Simulation summary

A free-standing 2D crystal of tantalum(IV) sulfide (two layers, parallel, S over S) was studied in LDA, where its DOS within ~0.2 eV of E_F equals 0.494 states/eV per atom.
A free-standing 2D crystal of HfSTe (two layers, turned 180°, S over Hf) was studied in PBE+D3(BJ), where its DOS within ~0.2 eV of E_F equals 0.225 states/eV per atom and its adhesion energy between the two layers equals 0.397 J/m².
A free-standing 2D crystal of zirconium ditelluride was studied in LDA (VWN), where its DOS within ~0.2 eV of E_F equals 0.346 states/eV per atom.
Within SCAN, a free-standing 2D crystal of titanium diselenide (two layers, parallel, Se over Ti) is found to have a DOS within ~0.2 eV of E_F of 0.231 states/eV per atom.